- substitutional N_O in the TiN(001)-electrode/a-HfO2/TiN(001)-electrode stack, 4.5 Å from the electrode's outer plane at interface 1, in the amorphous HfO2, at a site bonded to 3 Hf, 8.6×10¹³ per cm²: LAK (remark: one site in one model; the defect moves or rebonds away from this site; includes a wider rearrangement of the stack; only its sign was checked against measurements) change in the barrier to electrons at the gate electrode (positive when the effective work function goes up) 0.39 eV